| crystal | case | theory | remark | Bader partial charge on the recoil silicon atom before it is kicked [e] | pre-recoil average Bader net charge of the silicon atoms bonded to it [e] |
|---|---|---|---|---|---|
| Cl-Si(100)(2×1) with one Si-Cl bond on each dimer atom | recoil ejection of SiCl from the surface, outward momentum normal to the surface imparted to the entire SiCl moiety, attached via 3 Si–Si bonds with its Si lying 1.94 Å beneath the topmost atom, 1.18 nm² simulation cell, 0 K | r2SCAN meta-GGA | Bader's method divides the host's own bonds unreliably | 0.67 | 0.28 |